DFT results

Crystal	Space group	Method	Density [g/cm³]	Energy above competing phases [meV/atom]
InGeTe3	R-3, no. 148	rev-vdW-DF2	5.94	11